formula  system  method  remark  result
methylated a-SiO2 representing SiOCH, with surface densities of 2.8 nm⁻² for Si-CH3 and 1.4 nm⁻² for OH  tetrakis(dimethylamido)hafnium adsorbed on a full inhibitor layer of acetic acid (bound by AcOH + OH* → C2H3O2* + H2O; 0.7 per nm²), lateral cell area: 1.45 nm²  r2SCAN+rVV10  one patch of a glass that a learned potential made; the slab may have a lower form  d(H_ads–C_surf), shortest 2.61 Å; height of the precursor's Hf relative to the undisturbed layer's topmost non-H atom 0.8 Å; sum of the Bader net atomic charges over the adsorbed molecule 0.02 e
bare Mo(110)  H2 adsorbed on a full inhibitor layer of aniline (bound by aniline → C6H6N* + ½ H2; 2.6 per nm²), 1.54 nm² cell  r2SCAN+rVV10  -  d(H_ads–C_surf), shortest 2.91 Å; sum of the Bader net atomic charges over the adsorbed molecule 0.00 e
non-crystalline Si3N4 with 4.3 surface NH2 and 4.3 surface NH per square nanometer  H2 adsorbed on a full inhibitor layer of acetic acid (bound by AcOH + NH2* → C2H3O2* + NH3; 4.3 per nm²), lateral cell area: 1.16 nm²  r2SCAN+rVV10  one patch of a glass that a learned potential made; the slab has a lower form  d(H_ads–C_surf), shortest 2.80 Å; sum of the Bader net atomic charges over the adsorbed molecule 0.00 e